Crystal, Symmetry, Case, Theory, Remark, Result
a-Al2O3 slab with 7.2 surface OH per nm², -, "reaction [CHO2]* + MoO2Cl2 → Cl* + [CHO2]MoO2Cl* at a full inhibitor layer of HCOOH (bound by HCOOH + OH* → CHO2* + H2O; 4.5 per nm²), 1.11 nm² of surface per supercell", HSE06-D3(BJ)//r2SCAN+rVV10, not checked against measurements; one patch of a glass that a learned potential made; other bonds change too; the slab has a lower form, energy change of reaction from isolated reactants to adsorbed products -0.68 eV
displacement of one H2O from [Zn(H2O)6]²⁺(aq) by C2H2N3⁻(aq) to form [Zn(C2H2N3)(H2O)5]⁺(aq), -, "ligand, in any protonation state: 1,2,4-triazole", LC-ωPBE-D3(BJ)/SMD//B3LYP-D4 with no outer waters, the same calculation in ωB97M-V/SMD missed its lab check; the method's mean absolute error on like measurements is 8.8 log units, log10 of the association constant at 25 °C 9.8
perovskite SrZrO3, -, "(001) film at -2% biaxial strain, space group P21/m, pseudocubic axes a ≤ b, single domain at 0 K and fixed strain", r2SCAN+rVV10 with PBEsol's Born charges and ε∞, not checked against measurements, lowest principal static dielectric constant 25.7; intermediate principal static dielectric constant 28.9; highest principal value of the static permittivity tensor 42.1
an O vacancy holding two H in amorphous Ga-Zn oxide (Ga:Zn = 1:1), -, mean over sites, DD-PBE0, a learned potential made the glass; not checked against measurements, "(2+/0) transition level below the conduction band 0.55 eV; +2/0 defect level depth below the conduction band edge (positive = below EC), after any hop to a lower-energy site in each charge state 0.66 eV"
Sn-doped polar orthorhombic (Pca2_1) HfO2 with Sn on 3.12% of the cation sites and uncompensated vacancies on 1.56% of the O sites, -, "stress-free, Hf31SnO63 SQS supercell, one configuration", r2SCAN+rVV10, -, cell volume divided by the number of cation sites 33.17 Å^3; average polar anion displacement relative to the fluorite structure 0.281 Å
(001)-oriented monoclinic HfO2 between (001)-oriented Ti3AlC electrodes, -, Hf atom (bonded to 5 O at 1.97 to 2.29 Å and 1 N at 2.75 Å; bonded to the added N; 2.7 Å into the monoclinic HfO2(001) from the electrode's outer plane) at interstitial N (0.4 Å outside the electrode's outer plane) in a stack, LAK ΔSCF on r2SCAN geometries, "atoms' shifts narrowly missed their lab check; one small model of the interface; the stack's own moments are left out; a final state screened by an electron from the metal, up to 1 eV under the poorly screened one; the oxide's binding energies are probably too high", Fermi-referenced Hf 4f binding energy of the solid minus the vacuum-referenced value for HfF4 gas -8.75 eV
bond-breaking step that turns adsorbed CH3C into adsorbed CH2C plus hydrogen adatom on Al/Co-terminated CoAl(110), -, -, optB88-vdW//rev-vdW-DF2, the same calculation in rev-vdW-DF2 missed its lab check, activation barrier relative to the adsorbed reactant 0.75 eV
wurtzite GaN, -, "Ni_{Ga} center, neutral charge state, spin magnetic moment 3 μB", HSE06, -, d_Ni–N (4 nearest N) 1.94 Å; radial force constant kr between Ni and each of its 4 nearest N neighbours 6.5 eV/Å²
bare Ru(0001), -, "reaction Ru(chd)(CO)3 → Ru(chd)(CO)3* (between the inhibitors; Ru(chd)(CO)3 = tricarbonyl(1,3-cyclohexadiene)ruthenium) at a full inhibitor layer of pyridine (bound by pyridine → pyridine*; 2.5 per nm²), 1.57 nm² cell", r2SCAN+rVV10, "not checked against measurements; the inhibitors move aside, over an unknown barrier; the top may be a constrained point on the way into the layer", ETS relative to the separated reactants 0.39 eV; activation barrier from the adsorbed state 1.12 eV
cubic BAs, F-43m, "interstitial N, charge -1, no free-carrier scattering, 1e20 defects/cm³", r2SCAN + T-matrix and Boltzmann transport, "this method missed its lab check on dopants that give free carriers; rough, as an atom is too loosely held to be harmonic", mean phonon relaxation rate due to defect scattering at 1.5 THz 0.53 ns⁻¹; mean phonon relaxation rate due to defect scattering at 2 THz 2.4 ns⁻¹; mean phonon relaxation rate due to defect scattering at 3 THz 3.4 ns⁻¹; mean phonon relaxation rate due to defect scattering at 4 THz 27 ns⁻¹; mean phonon relaxation rate due to defect scattering at 6 THz 46 ns⁻¹; mean phonon relaxation rate due to defect scattering at 8 THz 36 ns⁻¹
c-Si, -, "C_{Si}-V_{Si} pair, charge -1, spin 1/2, about Cs symmetry, nucleus: Si with 4 Si at 2.36 Å, 5.91 Å from the atom with the most spin, mean of 2 alike", r2SCAN on HSE06 geometries, the isotropic part lacks core polarization, ²⁹Si a_iso -12.6 MHz; ²⁹Si anisotropic HFCC A_aniso (A∥ = A_iso + 2A_aniso) -1.96 MHz
amorphous In-Ga-Zn oxide (In:Ga:Zn = 5:1:3), -, "In atom (bonded to 5 O and 1 H; to 5 O without the defect; 1.90 Å from the defect) at interstitial H (charge -1; as H on metal; nearest metals Zn at 1.7 Å, In at 1.9 Å, In at 2.9 Å, Zn at 3.1 Å and In at 3.5 Å)", r2SCAN, "such values missed their lab check, which had only other elements; a learned potential made the glass; usually not the lowest form at this charge; includes a lasting rearrangement of the glass", QCC C_Q for In-115 210 MHz; electric field gradient asymmetry parameter 0.30